First-principles data

At the vdW-DF3-opt1 level, a 2D slab of VMoS3Se (Cm, #8) (number of layers: 2) (remark: doubtful) shows an electron work function of 6.15 eV. According to DFT-PBEsol, Ir4Ni5 (I4/mmm) has a minimum optical phonon frequency ω_min at the Γ point (imaginary modes negative) of 128.0 cm-1. At the DFT-HSE06 level, the (110) surface of BaCaZn (P4/mmm) (8.2 Å film) shows an electron work function of 2.65 eV. According to DFT-HSE06, SrCaPd2Ga4Si2 (C2) has an electronic DOS in a window of about ±0.4 eV centered on the Fermi energy of 0.253 states/eV per atom and a ΔH_mix relative to CaPdGa2Si (Imm2) and SrPdGa2Si (Imm2) of 3.165 meV per atom. According to MACE-MPA-0+D3(BJ) (machine-learned potential), Pt2HfS3Se3 (Cm, #8) has a ΔEf of -0.72 eV per atom. According to PET-OMat-S (machine-learned potential), TiV2N (titanium vanadium nitride) (P4/nmm, #129) has a mean atomic volume of 11.8 Å^3/atom. According to HSE03, the (100) surface of AgBa2SbO6 (I4/m, #87) (t_film = 8.4 Å) has a calculated lowest direct bandgap of 1.228 eV. According to DFT-HSE06, ordered In0.5Ga0.5As (C222, #21) has a calculated largest eigenvalue gap in the neighborhood of the Fermi level of 0.775 eV and a calculated electronic gap between occupied and empty levels of 0.775 eV. As measured, In0.5Ga0.5As (alloy, F-43m) has a band gap of 0.72 eV (polycrystal, 300 K, direct, n = 5e16 to 2.5e18 cm-3, photoconductivity).